First-principles data

compound; symmetry; theory; CIE L*; a* value; b*; chroma (C*ab)
W₄Ir₅Ga; No. 123; DFT-r2SCAN; 80; 1; 0.00; 1
Sr₂Cu₂Ga; No. 15; DFT-r2SCAN; 84; -2; 7; 7
Ti₂CuZn; No. 225; DFT-r2SCAN; 77; -4; 3; 5
SrLaAg4; Immm; DFT-r2SCAN; 83; -2; 13; 13
TaRh₆Pt₅; No. 65; DFT-r2SCAN; 86; 2; 1; 3
ScPtGaSi; No. 36; DFT-r2SCAN; 77; 1; 1; 1
Zr₁₀AuBi₆; No. 162; DFT-r2SCAN; 75; 0.00; 5; 5
LaNiGa; No. 62; DFT-r2SCAN; 78; -1; 0.00; 1